DFT results

crystal	system	functional	result
PdNi4	(100)-cut slab, around 7 Å thick, {211} surface in the parent cubic setting, substitutional Fe on the outermost Ni sites	PBEsol+SOC	magnetic moment 1.0 μB per atom
wolframite-type magnesium tungsten oxide	W-site Cd, sublattice concentration 1/4	DD-r2SCANH	calculated gap between filled and empty levels 1.786 eV; net spin moment of the cell 4 μB; largest spin moment on one atom 0.924 μB